First-principles data

compound & space group & system & method & remark & shortest distance between two atoms [Å] \\
\hline
monoclinic VCo₂NiSi₂ & P2₁/m & - & PBEsol & - & 2.204 \\
monoclinic Cu₂PdSn & P2₁/m & - & r²SCAN & - & 2.544 \\
monoclinic NiZnS₄ & P2₁/c & - & r²SCAN & - & 2.052 \\
monoclinic zinc tin trioxide & C2/m & - & PBE & - & 1.939 \\
HInO2 & Pmn21 & (100) surface, 8.1 Å film & LDA & doubtful & 1.104 \\
monoclinic B₄N₃P & Cm & - & PBEsol & - & 1.455 \\
clinopyroxene magnesium metagermanate & - & - & PBEsol & - & 1.714 \\
monoclinic hafnium titanate & P2₁/m & - & PBE & - & 1.757 \\
monoclinic Sr₂CN₂Cl₂ & C2/m & - & PBEsol & - & 1.236 \\
MgZn4O5 & C2/m & - & r²SCAN & - & 2.106 \\
AgCu2Sn & P21/m & - & LDA & - & 2.528 \\
MgSn2O3 & P21/m & - & PBE & - & 1.990 \\
monoclinic Sc₂InN₃ & C2/m & - & LDA & - & 2.163 \\
monoclinic Fe₂Co₄Ni & C2/m & - & PBEsol & - & 2.435 \\
monoclinic NiAl₂ & P2₁/m & - & PBE & - & 2.487 \\
monoclinic Cr₂TiS₄ & C2/m & - & PBEsol & - & 2.324 \\